Mg5Zn2O7 in I4/mmm, -2.4% uniaxial strain along [001]; SevenNet-l3i5 (machine-learned potential); strain energy 3.657 meV per atom; longitudinal stress in uniaxial tension (+) or compression (−) -5.163 GPa
MgCd2HgTe4 in Cm, -2.4% uniaxial strain along [001]; PBE+D3(BJ); hole effective mass m_h* harmonically averaged over directions 0.173 m0
AgInTe2 in P-4m2, +1.2% shear strain between [001] and [110]; GGA-PBE; strain energy 0.158 meV per atom; shear component of the stress tensor 0.228 GPa
Al5P4As in I-4, -3% biaxial strain in the (001) plane; GGA-PBE; m_e* 0.33 m0